Simulation summary

| Compound | Case | Method | Remark | Result |
|---|---|---|---|---|
| decomposition (CH₃)₂NNH₂* → N(CH₃)₂* + NH₂* at 2.3 (EtCp) nm⁻² precoverage on Mo(110) | A = 1.75 nm² | harmonic transition-state theory on RPBE//rev-vdW-DF2 | may be too fast, as any rise to the separated fragments isn't counted; the reactant is unbound in this method, so this means little | log10 of the forward rate constant in s⁻¹ (200 °C) 5.1; log10 of the forward rate constant in s⁻¹ (300 °C) 6.4; log10 of the forward rate constant in s⁻¹ (400 °C) 7.3 |
| reaction Al(CH3CH(CH2)CH3)3* → Al(CH3CH(CH2)CH3)2* + CH3CH(CH2)CH3* on Al-terminated RuAl(100) precovered with 2.5 (Cp) per nm² | A = 1.61 nm² | harmonic transition-state theory on rev-vdW-DF2 | this method missed its lab check on clean surfaces' barriers; may be too fast, as any rise to the separated fragments isn't counted | log10 of the forward rate constant in s⁻¹ (200 °C) 3.4; log10 of the forward rate constant in s⁻¹ (300 °C) 4.8; log10 of the forward rate constant in s⁻¹ (400 °C) 5.8; log10 of the reaction probability per collision from the gas (300 °C, if the layer doesn't block it) -6.9 |
| surface reaction Rh(CH₂CHCH₂)(CO)₂(ads) + O(ads) → Rh(CH₂CHCH₂)(CO)(ads) + CO₂(ads) on Rh(211) bearing 7.5 preadsorbed O per nm² | A = 1.07 nm² | harmonic transition-state theory on rev-vdW-DF2 | this method missed its lab check on clean surfaces' barriers; the layer rearranges into a higher form than its reference, and a lower one may exist; the barrier may be too low, as DFT didn't follow the whole path; DFT didn't follow the whole path; may be too fast, as any rise to the separated fragments isn't counted | log10 of the forward rate constant in s⁻¹ (200 °C, per site at unit coverages) -0.9; log10 of the forward rate constant in s⁻¹ (300 °C, per site at unit coverages) 1.5; log10 of the forward rate constant in s⁻¹ (400 °C, per site at unit coverages) 3.3 |
| *SiHF → *SiF + *H over Ir(100) | - | harmonic transition-state theory on RPBE//rev-vdW-DF2 | the saddle is mainly another motion than the bond's breaking | log10 of the forward rate constant in s⁻¹ (200 °C) 12.3; log10 of the forward rate constant in s⁻¹ (300 °C) 12.3; log10 of the forward rate constant in s⁻¹ (400 °C) 12.3; log10 of the backward rate constant in s⁻¹ (300 °C, per site at unit coverages) -1.4 |
| reaction Ni(CO)₄* → Ni(CO)₃* + CO* on Si-terminated NiSi₂(111) precovered with 2.6 N(CH₃)₂ per nm² | A = 1.15 nm² | harmonic transition-state theory on optB88-vdW//rev-vdW-DF2 | the same calculation in rev-vdW-DF2 missed its lab check on clean surfaces' barriers; an adsorbed state may be short-lived; may be too fast, as any rise to the separated fragments isn't counted | log10 of the forward rate constant in s⁻¹ (200 °C) 0.1; log10 of the forward rate constant in s⁻¹ (300 °C) 2.0; log10 of the forward rate constant in s⁻¹ (400 °C) 3.3 |
| reaction Ni(dmap)2* → Ni(dmap)* + dmap* on Ni/Si-terminated NiSi(111) precovered with 2.6 H per nm² | 1.54 nm² cell, dmap: 1-dimethylamino-2-propoxide | harmonic transition-state theory on RPBE//rev-vdW-DF2 | may be too fast, as any rise to the separated fragments isn't counted | log10 of the forward rate constant in s⁻¹ (200 °C) 11.6; log10 of the forward rate constant in s⁻¹ (300 °C) 11.8; log10 of the forward rate constant in s⁻¹ (400 °C) 12.0; log10 of the reaction probability per collision from the gas (300 °C, if the layer doesn't block it) 0.0 |
| Si₂H₆* dissociation to 2 SiH₃* on the Si-terminated (112) surface of tetragonal WSi₂ with 8.0 Cl adatoms per nm² | A = 1.24 nm² | harmonic transition-state theory on optB88-vdW//rev-vdW-DF2 | the same calculation in rev-vdW-DF2 missed its lab check on clean surfaces' barriers; the surface itself rearranges; the layer has a lower arrangement that the search missed; may include a further rebuilding of the surface; no saddle, and the path may rise further | log10 of the forward rate constant in s⁻¹ (200 °C) -16.5; log10 of the forward rate constant in s⁻¹ (300 °C) -11.1; log10 of the forward rate constant in s⁻¹ (400 °C) -7.3 |
| reaction Ru(acac)2(CO)2* + O* → Ru(CH3C(O)CHC(CH2)O)(acac)(CO)2* + OH* on Ru(10-11) | acac: acetylacetonate | harmonic transition-state theory on r2SCAN+rVV10//rev-vdW-DF2 | the same calculation in rev-vdW-DF2 missed its lab check on barriers | log10 of the forward rate constant in s⁻¹ (200 °C, per site at unit coverages) -0.6; log10 of the forward rate constant in s⁻¹ (300 °C, per site at unit coverages) 1.8; log10 of the forward rate constant in s⁻¹ (400 °C, per site at unit coverages) 3.4; log10 of the backward rate constant in s⁻¹ (300 °C, per site at unit coverages) -1.5 |
| the reaction SiH3CH3* → CH3* + SiH3* on Si-terminated CoSi2(111) precovered with 3.4 (EtCp) per nm² | 1.49 nm² cell | harmonic transition-state theory on RPBE//rev-vdW-DF2 | the layer has a lower arrangement that the search missed; only an estimate, as no saddle converged; the reactant is unbound in this method, so this means little | log10 of the forward rate constant in s⁻¹ (200 °C) -28.8; log10 of the forward rate constant in s⁻¹ (300 °C) -21.7; log10 of the forward rate constant in s⁻¹ (400 °C) -16.7 |
| elementary step Al(C₂H₅)I* → Al(C₂H₅)* + I* on the Al/Cu-terminated η2-CuAl(001) surface, with cell axes ordered b < c < a | - | harmonic transition-state theory on rev-vdW-DF2 | this method missed its lab check on barriers; the saddle has no imaginary mode on a rigid slab | log10 of the forward rate constant in s⁻¹ (200 °C) 10.0; log10 of the forward rate constant in s⁻¹ (300 °C) 10.4; log10 of the forward rate constant in s⁻¹ (400 °C) 10.7; log10 of the backward rate constant in s⁻¹ (300 °C, per site at unit coverages) 9.8 |
| reaction MoHCp2* → MoH(Cp)* + (Cp)* on Mo/Si-terminated tetragonal MoSi2(110) | - | harmonic transition-state theory on r2SCAN+rVV10//rev-vdW-DF2 | the same calculation in rev-vdW-DF2 missed its lab check on barriers | log10 of the forward rate constant in s⁻¹ (200 °C) 7.6; log10 of the forward rate constant in s⁻¹ (300 °C) 8.6; log10 of the forward rate constant in s⁻¹ (400 °C) 9.3; log10 of the backward rate constant in s⁻¹ (300 °C, per site at unit coverages) 2.3 |
| elementary step CH₂NH* → CH₂N* + H* at the Si/Ti-terminated (0001) surface of Ti₅Si₃ | - | harmonic transition-state theory on optB88-vdW//rev-vdW-DF2 | the same calculation in rev-vdW-DF2 missed its lab check on barriers; the program warned about an electronic state | log10 of the forward rate constant in s⁻¹ (200 °C) 8.9; log10 of the forward rate constant in s⁻¹ (300 °C) 9.7; log10 of the forward rate constant in s⁻¹ (400 °C) 10.3; log10 of the backward rate constant in s⁻¹ (300 °C, per site at unit coverages) -5.7; log10 of the reaction probability per collision from the gas (300 °C) 0.0 |
| reaction TiCpCl2* → TiCpCl* + Cl* on Si/Ti-terminated C54-TiSi2(131) (axes a < b < c) | - | harmonic transition-state theory on optB88-vdW//rev-vdW-DF2 | the same calculation in rev-vdW-DF2 missed its lab check on barriers | log10 of the forward rate constant in s⁻¹ (200 °C) 6.9; log10 of the forward rate constant in s⁻¹ (300 °C) 7.9; log10 of the forward rate constant in s⁻¹ (400 °C) 8.6; log10 of the backward rate constant in s⁻¹ (300 °C, per site at unit coverages) 5.2 |
| the reaction Ta(CH3)2(NH2)Cl2* → Ta(CH3)(NH2)Cl2* + CH3* on N-terminated ε-TaN(10-11) | - | harmonic transition-state theory on optB88-vdW//rev-vdW-DF2 | the same calculation in rev-vdW-DF2 missed its lab check on barriers; a bond is so stretched that an adsorbate may be little more than its pieces | log10 of the forward rate constant in s⁻¹ (200 °C) 11.4; log10 of the forward rate constant in s⁻¹ (300 °C) 11.7; log10 of the forward rate constant in s⁻¹ (400 °C) 11.9 |
| reaction Ti(CH3)Cl3* → TiCl3* + CH3* on Al-terminated γ-TiAl(110) precovered with 8.8 Cl per nm² | A = 1.37 nm² | harmonic transition-state theory on r2SCAN+rVV10//rev-vdW-DF2 | the same calculation in rev-vdW-DF2 missed its lab check on clean surfaces' barriers; the surface itself rearranges; the layer rearranges into a lower form than its reference; an adsorbed state may be short-lived; the layer has a lower arrangement that the search missed; counts from the reactant's rearranged layer; the top may be too high, as its layer is in a higher form than the reactant's; the search may have missed a lower arrangement of the layer; may include a further rebuilding of the surface; the layer is metastable; no saddle, and the path may rise further; the slab's lower magnetic state isn't used; may be too fast, as any rise to the separated fragments isn't counted | log10 of the forward rate constant in s⁻¹ (200 °C) -8.5; log10 of the forward rate constant in s⁻¹ (300 °C) -5.4; log10 of the forward rate constant in s⁻¹ (400 °C) -3.1 |
| elementary step Hf(NH₃)I* → Hf(NH₃)* + I* at the Hf/N-terminated (100) surface of HfN | - | harmonic transition-state theory on optB88-vdW//rev-vdW-DF2 | the same calculation in rev-vdW-DF2 missed its lab check on barriers | log10 of the forward rate constant in s⁻¹ (200 °C) 7.6; log10 of the forward rate constant in s⁻¹ (300 °C) 8.6; log10 of the forward rate constant in s⁻¹ (400 °C) 9.4 |
| the reaction CH2C(CH2)NCHCHN* → CH2C(CH2)N* + CHCHN* on Al-terminated NiAl(100) | - | harmonic transition-state theory on r2SCAN+rVV10//rev-vdW-DF2 | the same calculation in rev-vdW-DF2 missed its lab check on barriers | log10 of the forward rate constant in s⁻¹ (200 °C) -0.3; log10 of the forward rate constant in s⁻¹ (300 °C) 2.1; log10 of the forward rate constant in s⁻¹ (400 °C) 3.9; log10 of the backward rate constant in s⁻¹ (300 °C, per site at unit coverages) -13.1 |
| the reaction CH3CH2CH3* → CH3CH2CH2* + H* on Si-terminated ZrSi2(021) (axes c < a < b) | - | harmonic transition-state theory on optB88-vdW//rev-vdW-DF2 | the same calculation in rev-vdW-DF2 missed its lab check on barriers; the barrier may be too low, as DFT didn't follow the whole path | log10 of the forward rate constant in s⁻¹ (200 °C) -1.1; log10 of the forward rate constant in s⁻¹ (300 °C) 1.1; log10 of the forward rate constant in s⁻¹ (400 °C) 2.7; log10 of the backward rate constant in s⁻¹ (300 °C, per site at unit coverages) -4.3; log10 of the reaction probability per collision from the gas (300 °C) -11.1 |
| CH₃CCHNCH₃(ads) → CH₃NCHCCH₂(ads) + H(ads) on Al/Cu-terminated θ-CuAl₂(101) | - | harmonic transition-state theory on RPBE//rev-vdW-DF2 | the surface itself rearranges | log10 of the forward rate constant in s⁻¹ (200 °C) -0.1; log10 of the forward rate constant in s⁻¹ (300 °C) 2.3; log10 of the forward rate constant in s⁻¹ (400 °C) 3.9 |
| *CH₂CCH → *CH₂C + *CH on the Al-terminated (10-11) facet of Ni₂Al₃ | - | harmonic transition-state theory on optB88-vdW//rev-vdW-DF2 | the same calculation in rev-vdW-DF2 missed its lab check on barriers; a much lower path may exist | log10 of the forward rate constant in s⁻¹ (200 °C) -7.4; log10 of the forward rate constant in s⁻¹ (300 °C) -3.8; log10 of the forward rate constant in s⁻¹ (400 °C) -1.3; log10 of the backward rate constant in s⁻¹ (300 °C, per site at unit coverages) -11.4 |
| elementary step CH₂N* → HCN* + H* on the Si-terminated (110) surface of Mo₃Si at a preadsorbed Si coverage of 17.7 nm⁻² | A = 1.35 nm² | harmonic transition-state theory on optB88-vdW//rev-vdW-DF2 | the same calculation in rev-vdW-DF2 missed its lab check on clean surfaces' barriers; the surface itself rearranges; the layer rearranges into a higher form than its reference, and a lower one may exist; the search may have missed a lower arrangement of the layer | log10 of the forward rate constant in s⁻¹ (200 °C) -0.6; log10 of the forward rate constant in s⁻¹ (300 °C) 1.9; log10 of the forward rate constant in s⁻¹ (400 °C) 3.7 |